Simulation summary

Within DD-r²SCAN, the N-N pair (N_{C}–N_{i}) in 4H-SiC (minimum-energy configuration at every charge state) (remark: the pair may not be bound; not checked against measurements) is found to have a relaxation volume for q = +2, EF at the VBM of 7.5 Å3, a defect relaxation volume in charge state +2 at EF = E_CBM of 8.4 Å3, a dE_f/dε_∥ ((001) biaxial strain, tension positive, charge state +2, EF = E_VBM) of -266 meV/%, a lowest slope of formation energy vs. tensile strain among defect orientations, uniaxial stress along [100], charge +2, Fermi level at the valence band maximum of -147 meV/% and a formation energy change per unit tensile strain under [100] uniaxial stress, highest value over orientations, q = +2, EF at the valence band maximum of -24 meV/%.